Formula, Space group, Case, Functional, Formation energy [eV]
Ga4Au3Ba2Ge, P-4m2, "neutral Ge-on-Au antisite defect (Ge_Au) (4-fold site), 30-atom supercell, elemental reference states", PET-OMAD-S (machine-learned potential), 0.2